Simulation summary

The reaction O-SiH2(NEt2)* + H2O2 → O-SiH2(OOH)* + HNEt2 (co-reactant's ligand exchange; following O-H* + SiH2(NEt2)2 → O-SiH2(NEt2)* + HNEt2; the grafted Si is bonded to one O of the surface) on hydroxylated α-cristobalite SiO2(101) (single silanols, 4.9 OH/nm²) (1.63 nm² surface cell) was studied in transition-state theory on HSE06-D3(BJ)//r2SCAN+rVV10 (remark: r2SCAN+rVV10 missed its lab check on barriers; other bonds change too), where its log10 of the rate of crossing the barrier in s⁻¹ (from the gas at 1 Torr, per free site, 100 °C) equals 3.0, its log10 of the rate of crossing the barrier in s⁻¹ (from the gas at 1 Torr, per free site, 200 °C) equals 2.7, its log10 of the rate of crossing the barrier in s⁻¹ (from the gas at 1 Torr, per free site, 300 °C) equals 2.5, its log10 of the rate of crossing the barrier in s⁻¹ (from the gas at 1 Torr, per free site, 400 °C) equals 2.4, its log10 of the rate constant of crossing the barrier in s⁻¹ (from the adsorbed state, 100 °C) equals 6.7 and its log10 of the rate constant of crossing the barrier in s⁻¹ (from the adsorbed state, 200 °C) equals 7.9.